{"formula": "SrCu2SiS4", "sg": "I-42m", "xc": "MACE-MPA-0 (machine-learned potential)", "remark": "doubtful: it relaxed to a cell whose proportions differ from the given one's by over 8%", "average volume per atom [Å³ per atom]": 20.6}
{"formula": "monoclinic Al2NiCo3", "sg": "#8", "xc": "r2SCAN", "magnetization M [Bohr magnetons per atom]": 0.82}